Calculated properties

crystal	system	functional	remark	result
In-Ga-Zn oxide (amorphous, 1:3:6 metal atomic ratio)	O atom (of a hydroxyl; neighbours Zn at 2.01 Å (which has 4 O), Zn at 2.01 Å (4 O), Ga at 2.03 Å (5 O); H at 0.997 Å; 1.0 Å from the defect) at interstitial H (charge +1; as a hydroxyl; nearest metals Zn at 2.3 Å, Zn at 2.4 Å, Ga at 2.5 Å, Zn at 2.6 Å and Ga at 2.7 Å)	LAK with a full core hole on r2SCAN geometries	such values missed their lab check; a learned potential made the glass	O K-edge absorption onset shift relative to the same atom without the defect 1.91 eV; O K-edge absorption centroid shift relative to the same atom without the defect 0.78 eV
bilayer of SnSSe (Se-Sn-S from the bottom) on SnSSe (S-Sn-Se from the bottom) in AbC AcB stacking	site order: bottom to top, uppercase = anion	rev-vdW-DF2 with spin-orbit coupling	not checked against measurements	calculated band gap 0.56 eV